First-principles data

Cu2PtO4 (copper platinum oxide) (space group C2/m, monoclinic) by r2SCAN+U => enthalpy of formation -0.7 eV per atom
h-FeScO3(0001) surface by r2SCAN+U (remark: may be polar) => specific surface energy 1.5 J m-2
intermetallic NiPd2 (space group P4/mmm, tetragonal) by DFT-r2SCAN => enthalpy of formation 0.0 eV per atom
Cl9 Mn5 Te1 (space group P2_1/c, monoclinic) by r2SCAN+rVV10 => enthalpy of formation -1.5 eV per atom
Nb6Co9Sb8 (niobium cobalt antimonide) (space group F-43m, cubic) by DFT-r2SCAN => atomic volume 18 Å3/atom
intermetallic MoRh7 (space group P-6m2, hexagonal) by DFT-r2SCAN => enthalpy of formation -0.1 eV per atom
ZnS (zinc sulfide) (space group P4_2/mnm, tetragonal) by r2SCAN+rVV10 => calculated smallest direct band-gap energy Eg,dir 2.84 eV [experiment: ZnS (sphalerite, F-43m): band gap = 3.6 eV]
In13 P11 S3 (space group P3, trigonal) by DFT-HSE06 => calculated band gap 1.1 eV
Ag1 B1 I4 (space group I-4, tetragonal) by DFT-r2SCAN => compression modulus 11 GPa
SrBiNbO5 (strontium bismuth niobium oxide) (space group Cm, monoclinic) by DFT-r2SCAN => total magnetic moment per atom 0.0 μB/atom
Al2 Fe1 Rh3 Ti1 Zn1 (space group Pmm2, orthorhombic) by DFT-r2SCAN => atomic volume 13 Å3/atom
ZrCo2Ag (space group P4/mmm) by DFT-r2SCAN => atomic volume 14 Å3/atom